First-principles data

crystal  space group  method  result
Sr$_3$AlO  Pm$\bar{3}$m, no. 221  r2SCAN  mass density 3.678 g cm⁻³; nearest-neighbor distance averaged over all atoms 2.799 angstrom; a-axis lattice constant 5.169 angstrom; mean Sr–neighbor distance (2 nearest neighbors) 2.584 angstrom
SnSi3  Cm  PBEsol  mass density 3.341 g cm⁻³; nearest-neighbor distance averaged over all atoms 2.404 angstrom; a-axis lattice constant 11.17 angstrom; b 4.016 angstrom; unit-cell parameter c 13.49 angstrom; β angle of the conventional unit cell 91.11 degrees
Sc$_4$Zr$_3$TiCo$_8$  Pm$\bar{3}$m, no. 221  PBEsol  mass density 6.903 g cm⁻³; nearest-neighbor distance averaged over all atoms 2.636 angstrom; a-axis lattice constant 6.162 angstrom; mean Ti–neighbor distance (8 nearest neighbors) 2.604 angstrom; mean Zr–neighbor distance (8 nearest neighbors) 2.690 angstrom
Ta$_2$TiNb$_3$W$_8$Cr$_2$  Pm, no. 6  r2SCAN  mass density 14.73 g cm⁻³; nearest-neighbor distance averaged over all atoms 2.656 angstrom; a-axis lattice constant 7.746 angstrom; b 4.493 angstrom; unit-cell parameter c 7.782 angstrom; β angle of the conventional unit cell 109.5 degrees
MgCuO2  P4/mmm  r2SCAN  mass density 5.406 g cm⁻³; nearest-neighbor distance averaged over all atoms 2.086 angstrom; mean Mg–neighbor distance (6 nearest neighbors) 2.096 angstrom; mean Cu–neighbor distance (6 nearest neighbors) 2.096 angstrom
InAl$_3$Sb$_3$As  P1, no. 1  HSE06  mass density 4.558 g cm⁻³; nearest-neighbor distance averaged over all atoms 2.585 angstrom; a-axis lattice constant 7.519 angstrom; b 8.685 angstrom; unit-cell parameter c 8.685 angstrom; mean Sb–neighbor distance (4 nearest neighbors) 2.695 angstrom
Fe$_9$Al$_2$Ga  Immm, no. 71  PBEsol  mass density 7.634 g cm⁻³; nearest-neighbor distance averaged over all atoms 2.447 angstrom; a-axis lattice constant 4.004 angstrom; b 5.664 angstrom; unit-cell parameter c 12.02 angstrom; mean Ga–neighbor distance (8 nearest neighbors) 2.449 angstrom
CdSn$_5$Te$_2$S$_4$  C2/m, no. 12  r2SCAN  mass density 5.678 g cm⁻³; nearest-neighbor distance averaged over all atoms 2.855 angstrom; a-axis lattice constant 7.261 angstrom; b 12.71 angstrom; unit-cell parameter c 7.270 angstrom; β angle of the conventional unit cell 108.3 degrees
Ba$_3$Mo$_2$O$_9$  R$\bar{3}$c, no. 167  HSE06  mass density 5.993 g cm⁻³; nearest-neighbor distance averaged over all atoms 2.062 angstrom; a-axis lattice constant 10.12 angstrom; unit-cell parameter c 14.01 angstrom; mean Mo–neighbor distance (3 nearest neighbors) 1.784 angstrom
Mg$_4$AlGa$_3$Te$_4$Se$_6$  Cm, no. 8  rev-vdW-DF2  mass density 4.691 g cm⁻³; nearest-neighbor distance averaged over all atoms 2.621 angstrom; a-axis lattice constant 34.01 angstrom; b 4.033 angstrom; unit-cell parameter c 6.947 angstrom; β angle of the conventional unit cell 101.8 degrees
Zn$_5$CdSnO$_8$  Immm, no. 71  HSE06  mass density 6.713 g cm⁻³; nearest-neighbor distance averaged over all atoms 2.118 angstrom; a-axis lattice constant 6.134 angstrom; b 6.306 angstrom; unit-cell parameter c 8.774 angstrom; mean Cd–neighbor distance (6 nearest neighbors) 2.280 angstrom
TiNb$_5$Co$_8$Ag$_2$  P2/m, no. 10  PBEsol  mass density 9.209 g cm⁻³; nearest-neighbor distance averaged over all atoms 2.480 angstrom; a-axis lattice constant 7.329 angstrom; b 4.252 angstrom; unit-cell parameter c 7.362 angstrom; β angle of the conventional unit cell 109.5 degrees
Sr$_2$Cu$_2$SiGe$_3$  Pm, no. 6  PBEsol  mass density 5.752 g cm⁻³; nearest-neighbor distance averaged over all atoms 2.612 angstrom; mean Si–neighbor distance (3 nearest neighbors) 2.414 angstrom; mean Ge–neighbor distance (3 nearest neighbors) 2.479 angstrom
MgFe$_3$O$_4$  Pm$\bar{3}$m, no. 221  r2SCAN  mass density 5.502 g cm⁻³; nearest-neighbor distance averaged over all atoms 2.129 angstrom; a-axis lattice constant 4.258 angstrom; mean Fe–neighbor distance (6 nearest neighbors) 2.129 angstrom; mean Mg–neighbor distance (6 nearest neighbors) 2.129 angstrom
Ag2Ga2TeSe3  P1  r2SCAN  mass density 5.734 g cm⁻³; nearest-neighbor distance averaged over all atoms 2.471 angstrom; a-axis lattice constant 7.182 angstrom; b 7.377 angstrom; unit-cell parameter c 8.332 angstrom; mean Te–neighbor distance (4 nearest neighbors) 2.719 angstrom
Ta$_3$NbMn$_2$In$_2$  I4/mmm, no. 139  r2SCAN  mass density 11.93 g cm⁻³; nearest-neighbor distance averaged over all atoms 2.690 angstrom; a-axis lattice constant 5.902 angstrom; unit-cell parameter c 15.59 angstrom; mean Nb–neighbor distance (4 nearest neighbors) 2.620 angstrom; mean Ta–neighbor distance (4 nearest neighbors) 2.604 angstrom
Hf$_5$ZrN$_6$  P$\bar{6}$, no. 174  r2SCAN  mass density 11.59 g cm⁻³; nearest-neighbor distance averaged over all atoms 2.192 angstrom; a-axis lattice constant 5.395 angstrom; unit-cell parameter c 6.069 angstrom; mean Zr–neighbor distance (3 nearest neighbors) 2.259 angstrom; mean Hf–neighbor distance (3 nearest neighbors) 2.206 angstrom
Cd$_2$Hg$_2$ZnSe$_4$S  Cm, no. 8  HSE06  mass density 6.351 g cm⁻³; nearest-neighbor distance averaged over all atoms 2.557 angstrom; a-axis lattice constant 14.12 angstrom; b 4.234 angstrom; unit-cell parameter c 10.44 angstrom; β angle of the conventional unit cell 119.4 degrees
Mn12Ge2SnSi  Fm-3  r2SCAN  mass density 6.480 g cm⁻³; nearest-neighbor distance averaged over all atoms 2.554 angstrom; a-axis lattice constant 9.916 angstrom; mean Si–neighbor distance (12 nearest neighbors) 2.699 angstrom; mean Sn–neighbor distance (12 nearest neighbors) 2.846 angstrom
Co$_8$Fe$_4$Si$_3$Ge  P4/mmm, no. 123  r2SCAN  mass density 7.943 g cm⁻³; nearest-neighbor distance averaged over all atoms 2.420 angstrom; a-axis lattice constant 5.607 angstrom; unit-cell parameter c 5.664 angstrom; mean Si–neighbor distance (8 nearest neighbors) 2.409 angstrom; mean Ge–neighbor distance (8 nearest neighbors) 2.452 angstrom
ZrTi$_5$Ga$_2$C$_2$  Amm2, no. 38  r2SCAN  mass density 5.595 g cm⁻³; nearest-neighbor distance averaged over all atoms 2.258 angstrom; a-axis lattice constant 8.635 angstrom; b 3.171 angstrom; unit-cell parameter c 10.71 angstrom; mean Ti–neighbor distance (2 nearest neighbors) 2.122 angstrom
Ag$_3$AuCd$_2$O$_8$  P$\bar{1}$, no. 2  HSE06  mass density 8.274 g cm⁻³; nearest-neighbor distance averaged over all atoms 2.043 angstrom; a-axis lattice constant 5.913 angstrom; b 5.920 angstrom; unit-cell parameter c 6.502 angstrom; mean Ag–neighbor distance (4 nearest neighbors) 1.987 angstrom
Sc2Mn2CoAl  C2/m  PBEsol  mass density 5.575 g cm⁻³; nearest-neighbor distance averaged over all atoms 2.538 angstrom; a-axis lattice constant 8.797 angstrom; b 4.694 angstrom; unit-cell parameter c 4.996 angstrom; β angle of the conventional unit cell 124.4 degrees
Sc4Bi4TeSe3  I4mm  r2SCAN  mass density 7.426 g cm⁻³; nearest-neighbor distance averaged over all atoms 2.832 angstrom; a-axis lattice constant 5.989 angstrom; unit-cell parameter c 17.21 angstrom; mean Te–neighbor distance (5 nearest neighbors) 3.023 angstrom; mean Se–neighbor distance (5 nearest neighbors) 2.993 angstrom